First-principles data

- RuNiNb2 in Pmma, (2+2) SL: r2SCAN meta-GGA electronic DOS in a window of about ±0.4 eV centered on the Fermi energy 0.938 states/eV per atom